Calculations on CH3CH2I* dissociation into C2H5* + I* on the Ru(0001) surface at an acac coverage of 2.5 nm⁻² (1.59 nm² cell, acac: acetylacetonate) with optB88-vdW//rev-vdW-DF2 (remark: the same calculation in rev-vdW-DF2 missed its lab check on clean surfaces' barriers; any barrier to entering the layer is left out) yield an Ea,app (from the gas-phase reactant) of -1.11 eV.

Calculations on the reaction MoCl5* → MoCl4* + Cl* on Mo(321) precovered with 5.4 Si per nm² (1.11 nm² cell) with rev-vdW-DF2 (remark: this method missed its lab check on clean surfaces' barriers) yield an Ea,app (from the gas-phase reactant) of -4.19 eV.

Calculations on the decomposition of surface-bound HCN to surface-bound CH and N on Ir(111) already carrying 3.9 N adatoms per nm² (slab cell with a surface area of 1.03 nm²) with rev-vdW-DF2 (remark: this method missed its lab check on clean surfaces' barriers; the barrier may be too high, as the path starts above the reactants' lowest state; the layer rearranges into a higher form than its reference, and a lower one may exist; any barrier to entering the layer is left out) yield an Ea,app (from the gas-phase reactant) of 0.25 eV.

With RPBE//rev-vdW-DF2, we obtain for the reaction HCOOH* → HCO* + OH* on Rh(111) precovered with 1.9 (MeCp) per nm² (slab cell with a surface area of 1.57 nm²) (remark: any barrier to entering the layer is left out) an Ea,app (from the gas-phase reactant) of 0.75 eV.